DFT results

Mg2NbN3 in Cmc2_1, No. 36 was studied in r²SCAN, where its shear modulus equals 52 GPa and its Young's modulus equals 138 GPa.
europium(II) carbodiimide in Pnnm, No. 58 was studied in r2SCAN+rVV10, where its magnetic moment per atom equals 1.75 μ_B/atom.
Within r2SCAN+rVV10, (ClO2)RuF6 in P2/c is found to have a maximum on-site magnetic moment of 1.57 μB, a saturation magnetization of 0.00 T and an energy by which FM order is favored over the best competing order of -3 meV per magnetic atom.
BaLaCuO4 in I4mm, No. 107 was studied in r²SCAN, where its average volume per atom equals 14.0 Å^3/atom.